1. LaNiBi2 (space group P4/nmm): GGA-PBEsol cell volume per atom 25.2 Å³/atom
2. Ba2MnSe4 (space group I4/mmm, tetragonal): GGA-PBEsol (remark: not the ground state; doubtful: it relaxed to a cell whose proportions differ from the given one's by over 8%) net magnetic moment μ 0.00 μB per atom
3. Hf2Ti4NiSb (space group Pm, monoclinic), +1.6% biaxial strain in the (100) plane: r²SCAN cell volume per atom 18.0 Å³/atom
4. Hf3Pb (space group Cmcm, orthorhombic): GGA-PBEsol cell volume per atom 21.5 Å³/atom
5. α-NiMoO4 (space group C2/m, monoclinic), +2.4% biaxial strain in the (001) plane: r²SCAN calculated bandgap energy 2.39 eV [measured: unstrained NiMoO4 (C2/m): optical gap = 2.81 eV (powder, UV-Vis diffuse reflectance)]
6. C4H6Cl10Si4 (space group P-1), at 2 GPa: DFT-LDA calculated lowest direct band-gap energy E_dir 5.051 eV
7. Nb2CoRu3 (space group Cmmm, orthorhombic): GGA-PBEsol ΔH_f -0.19 eV atom⁻¹
8. La5AgSe8 (space group I-4): HSE calculated lowest direct band-gap energy E_dir 2.388 eV, orientationally averaged effective hole mass (harmonic average) 1.254 m₀
9. Zr4Cr3C2N5 (space group R3m, rhombohedral): DFT-LDA net magnetic moment μ 0.45 μB per atom
10. Mn3Pb (space group Pm-3m): r2SCAN+rVV10 (remark: not the ground state) net magnetic moment μ 2.97 μB per atom
11. CoCu7 (space group P2/m, monoclinic): EAM (force field) incompressibility 135 GPa
12. Na2MnSnSe4 (space group I-4, tetragonal), +2.4% uniaxial strain along [001]: GGA-PBEsol net magnetic moment μ 0.00 μB per atom
13. AgPd2Zn (space group P4/mmm, tetragonal), started as P4/mmm: optB88-vdW S-wave velocity of the polycrystalline material 1.975 km s⁻¹, Θ_D (elastic) 264.8 K
14. NaCa2Ga4 (space group Immm, orthorhombic), -2.25% biaxial strain in the (100) plane: optPBE-vdW near-Fermi-level density of states (DOS, window half-width ≈ 0.2 eV) 0.543 states/eV per atom
15. PbZn2O3 (space group Immm, orthorhombic), at 10 GPa: TASK average electron effective mass 0.83 m₀
16. Si3C4 (space group C2/m, monoclinic), on the lattice of Ge3C4: r²SCAN orientationally averaged effective hole mass (harmonic average) 0.405 m₀
17. ScPtAuAl (space group F-43m, cubic): MACE-MPA-0 (machine-learned potential) ΔH_f -0.90 eV atom⁻¹
18. FePdS2 (space group P-6m2, hexagonal): r²SCAN (remark: doubtful) orbital magnetic moment μ_L of the most magnetic species 0.034 μB
19. NiPtIr12 (space group P-1, triclinic): r2SCAN+rVV10 near-Fermi-level density of states (DOS, window half-width ≈ 0.4 eV) 1.020 states/eV per atom
20. AuAl (space group P21/m): DFT-LDA cell volume per atom 16.6 Å³/atom
21. ScInTe2 (space group R-3m, rhombohedral): r2SCAN+rVV10 cell volume per atom 30.1 Å³/atom
22. WCrO6 (space group P4/nmm, tetragonal): PET-OMAD-S (machine-learned potential) polycrystalline shear modulus in the Voigt-Reuss-Hill approximation 46.24 GPa, modulus of elasticity (Hill average) 108.8 GPa, stiffness matrix element C11 231.9 GPa, stiffness matrix element C12 94.49 GPa, stiffness matrix element C13 35.74 GPa, stiffness matrix element C33 22.78 GPa
23. RbZn2I5 (space group C2, monoclinic): r²SCAN ΔH_f -1.11 eV atom⁻¹
24. AgCd2InSe4 (space group Cm, monoclinic): GGA-PBEsol cell volume per atom 27.7 Å³/atom
25. Mg2Ga2S2Se3 (space group P-3m1): SevenNet-l3i5+D3(BJ) (machine-learned potential) (remark: without LO-TO splitting) highest optical phonon frequency at Γ 417 cm⁻¹
26. C14Cl8S2 (space group P21/c, monoclinic): PBEsol+D3 (remark: doubtful: it includes the strain energy of another functional's geometry) ΔH_f -0.02 eV atom⁻¹
27. ordered SrZr0.5Hf0.5O3 (space group Fm-3m, cubic): MACE-MPA-0 (machine-learned potential) cell volume per atom 14.5 Å³/atom
28. Sc4AgNi2Li (space group R-3m, rhombohedral): r²SCAN incompressibility 86 GPa
29. Co3Fe2Pt (space group P3m1, trigonal): HSE near-Fermi-level density of states (DOS, window half-width ≈ 0.2 eV) 0.378 states/eV per atom, spin polarization near the Fermi level -40.27 %, maximum spin magnetic moment on a single atom 3.368 μB
30. LuPt2Al2 (space group P4/nmm, tetragonal): SevenNet-0 (machine-learned potential) (remark: without LO-TO splitting) highest optical phonon frequency at Γ 371 cm⁻¹
31. HfSn2S6 (space group C2/m): MACE-MPA-0+D3(BJ) (machine-learned potential) cell volume per atom 22.0 Å³/atom
32. Co5AlCu (space group I4mm, tetragonal), -0.8% biaxial strain in the (001) plane: EV93 calculated bandgap energy 0.00 eV